{"compound": "anatase-type zirconia(110)", "system": "4.2 Å thin film", "method": "HSE06@PBE", "ionization energy [eV]": 6.52}
{"compound": "monoclinic Mo2PAs3", "space_group": "No. 8", "system": "point defect Si(As) (site 1 of 3), with 11.1% silicon", "method": "GGA-PBE", "electronic density of states near the Fermi level (within about 0.4 eV) [states/eV per atom]": 0.328}
{"compound": "monoclinic SnSSe", "space_group": "No. 10", "system": "two-dimensional crystal, 2-layer slab", "method": "LDA", "electron affinity χ [eV]": 5.66}
{"compound": "ScInN2", "system": "(110) film, about 9 Å thick ({100} on the underlying cubic axes)", "method": "GGA-PBE", "ionization energy [eV]": 3.77}
{"compound": "rhombohedral InGaAl2Sb4(11-20)", "space_group": "No. 160", "system": "11.0 Å thin film", "method": "GGA-PBE", "electron affinity χ [eV]": 4.15}
{"compound": "triclinic HfZr3O8", "space_group": "No. 1", "system": "point defect Hf(Zr)^{0} (site 3 of 3), 36-atom simulation cell, with respect to the elemental phases", "method": "rSCAN", "remark": "doubtful: it includes the strain energy of another functional's geometry", "ΔEf [eV]": -0.35}
{"compound": "rhombohedral GaSbTe3", "space_group": "No. 160", "system": "two-dimensional crystal, 3-layer slab", "method": "PBEsol+D3(BJ)", "remark": "doubtful", "electronic density of states near the Fermi level (within about 0.2 eV) [states/eV per atom]": 0.320}
{"compound": "trigonal Nb2W2S5Se3", "space_group": "No. 156", "system": "point defect V(Se)^{0} (site 1 of 3), 36-atom simulation cell, with respect to the elemental phases", "method": "LDA", "remark": "doubtful: it includes the strain energy of another functional's geometry", "ΔEf [eV]": 2.39}
{"compound": "hexagonal Ru2B3(10-10)", "space_group": "No. 194", "system": "7.5 Å thin film", "method": "GGA-PBEsol", "calculated bandgap [eV]": 0.00}
{"compound": "hexagonal NaBaP", "space_group": "No. 189", "method": "r²SCAN", "formation enthalpy [eV per atom]": -0.98}
{"compound": "rock-salt TiN", "space_group": "Fm-3m", "system": "(110) surface, 8.9 Å film", "method": "GGA-PBE", "work function [eV]": 3.03, "lab value": "TiN (Fm-3m): work function = 4.5 eV"}
{"compound": "SnGeTe2", "space_group": "R3m", "system": "(11-20) surface, 8.6 Å film", "method": "GGA-PBEsol", "surface energy γ [J m⁻²]": 0.31}
{"compound": "rhombohedral GaAlAsSb(11-20)", "space_group": "No. 160", "system": "6.3 Å thin film", "method": "HSE06@PBE", "electron affinity χ [eV]": 4.57}
{"compound": "monoclinic La2SO6", "space_group": "No. 15", "method": "AM05", "remark": "doubtful: it includes the strain energy of another functional's geometry", "formation enthalpy [eV per atom]": -2.74}
{"compound": "monoclinic Li2Au5(100)", "space_group": "No. 12", "system": "14.0 Å thin film", "method": "GGA-PBE", "work function [eV]": 4.61}
{"compound": "scheelite zirconium germanate(001)", "system": "5.3 Å thin film", "method": "MS2", "remark": "doubtful: it includes the strain energy of another functional's geometry", "surface energy γ [J m⁻²]": 1.06}